Calculated properties

| Crystal | Space group | Theory | Remark | Result |
|---|---|---|---|---|
| Ir5Co2Ge | Amm2 | DFT-r2SCAN | - | maximum local moment m_max 2.08 Bohr magnetons; μ_0M_s 0.00 T; magnitude of the spin polarisation of the Fermi-level density of states 0.00 %; FM stabilisation energy against the most favourable competing order -62 meV per magnetic atom |
| Hg2Mn2O7 | Fd-3m | DFT-r2SCAN | - | maximum local moment m_max 2.38 Bohr magnetons; μ_0M_s 0.38 T; magnitude of the spin polarisation of the Fermi-level density of states 100 %; FM stabilisation energy against the most favourable competing order 97 meV per magnetic atom |
| Mn2Ca5O8 | Immm | r2SCAN+U | - | maximum local moment m_max 4.33 Bohr magnetons; μ_0M_s 0.00 T; FM stabilisation energy against the most favourable competing order -1 meV per magnetic atom |
| Mn5Sc3Ti4O16 | P2/m | DFT-r2SCAN | the magnetic order is undecided | maximum local moment m_max 4.09 Bohr magnetons; μ_0M_s 0.07 T; magnitude of the spin polarisation of the Fermi-level density of states 100 %; FM stabilisation energy against the most favourable competing order -16 meV per magnetic atom |
| CoIrGe2 | Pmn21 | DFT-r2SCAN | - | maximum local moment m_max 0.97 Bohr magnetons; μ_0M_s 0.00 T; magnitude of the spin polarisation of the Fermi-level density of states 0.00 %; FM stabilisation energy against the most favourable competing order -17 meV per magnetic atom |
| calcium gadolinium aluminum oxide (CaGdAlO4) | I4mm | DFT-r2SCAN | - | maximum local moment m_max 6.85 Bohr magnetons; μ_0M_s 0.00 T; FM stabilisation energy against the most favourable competing order -1 meV per magnetic atom |
| V17S32 | P-1 | DFT-r2SCAN | - | maximum local moment m_max 1.71 Bohr magnetons; μ_0M_s 0.27 T; FM stabilisation energy against the most favourable competing order 7 meV per magnetic atom |
| Li3Sb4O12 | P-1 | r2SCAN+rVV10 | the magnetic order is undecided | maximum local moment m_max 0.41 Bohr magnetons; μ_0M_s 0.05 T; FM stabilisation energy against the most favourable competing order 0.0 meV per magnetic atom |
| NiCu2SiS4 | Fmm2 | DFT-HSE06 | - | maximum local moment m_max 1.56 Bohr magnetons; μ_0M_s 0.00 T; FM stabilisation energy against the most favourable competing order -9 meV per magnetic atom |
| MnSnO4 | Cmmm | DFT-HSE06 | - | maximum local moment m_max 2.64 Bohr magnetons; μ_0M_s 0.00 T; FM stabilisation energy against the most favourable competing order -3 meV per magnetic atom |
| FeSi22O44(AsO4) | P1 | DFT-r2SCAN | the magnetic order is undecided | maximum local moment m_max 3.70 Bohr magnetons; μ_0M_s 0.06 T; FM stabilisation energy against the most favourable competing order 0.0 meV per magnetic atom |
| MgTi3O6 | R-3 | r2SCAN+U | - | maximum local moment m_max 0.45 Bohr magnetons; μ_0M_s 0.00 T; FM stabilisation energy against the most favourable competing order -23 meV per magnetic atom |
| CuSc3O6 | R-3 | DFT-r2SCAN | - | maximum local moment m_max 1.03 Bohr magnetons; μ_0M_s 0.00 T; FM stabilisation energy against the most favourable competing order -6 meV per magnetic atom |
| AlGa2Mn5 | I4/mmm | DFT-r2SCAN | - | maximum local moment m_max 3.81 Bohr magnetons; μ_0M_s 0.00 T; magnitude of the spin polarisation of the Fermi-level density of states 0.00 %; FM stabilisation energy against the most favourable competing order -67 meV per magnetic atom |
| Co11TiBa3As36 | P-3 | DFT-r2SCAN | the magnetic order is undecided | maximum local moment m_max 0.73 Bohr magnetons; μ_0M_s 0.08 T; magnitude of the spin polarisation of the Fermi-level density of states 51 %; FM stabilisation energy against the most favourable competing order 0.0 meV per magnetic atom |
| CeLiRb2F6 | Fm-3m | r2SCAN+U | the magnetic order is undecided | maximum local moment m_max 0.93 Bohr magnetons; μ_0M_s 0.07 T; FM stabilisation energy against the most favourable competing order 0.0 meV per magnetic atom |